missing oxygen atom in amorphous In-Ga oxide with an In-to-Ga atomic ratio of 3:1 (simulation cell of 180 atoms, sample ID 2) was studied in HSE06 (remark: a learned potential made the glass; not checked against measurements; the RPA puts such levels lower in energy), where its trap depth below EC of the (+2/0) level, with the energetically preferred site taken for each charge equals -0.56 eV.